Crystal & System & Functional & Remark & all-O-site mean energy relative to the global minimum found, q = +1 [eV] & SD of the energy over all O sites, q = +1 [eV] \\
\hline
amorphous indium tin zinc oxide (In:Sn:Zn = 3:1:2 in atomic ratio) with interstitial hydrogen & independent structural model 2 with 145 atoms & r²SCAN & a learned potential made the glass; not checked against measurements & 0.74 & 0.37 \\
H interstitial in amorphous In-Mg-O (In:Mg = 5:1) & independent structural model 4 with 145 atoms & r²SCAN & a learned potential made the glass; not checked against measurements & 0.58 & 0.30 \\